Simulation summary

C–B bond scission in BC* to give C* and B* on Ru(0001) was studied in r2SCAN+rVV10//rev-vdW-DF2 (remark: not checked against measurements), where its reaction energy at infinite separation of the adsorbed species equals -0.24 eV.